{"compound": "Y3BiSe4", "space_group": "#221", "method": "GGA-PBEsol", "remark": "doubtful: the cell and its end members may not have kept one structure", "energy relative to the composition-weighted average of BiSe and YSe in their Fm-3m forms [meV/atom]": 85.28}
{"compound": "YBi3Se4", "space_group": "#221", "method": "GGA-PBEsol", "remark": "doubtful: the cell and its end members may not have kept one structure", "energy relative to the composition-weighted average of BiSe and YSe in their Fm-3m forms [meV/atom]": 80.24}